| compound | symmetry | theory | volume [Å³/atom] |
|---|---|---|---|
| LiGdCuI5 | P-1 | r²SCAN | 37 |
| NpOs$_{2}$Si$_{2}$ | I4/mmm | r²SCAN | 17 |
| LaB2N3 | P-62m | r²SCAN | 12 |
| Cs$_{3}$Na$_{2}$SiAs$_{3}$ | C2/m | PBE | 34 |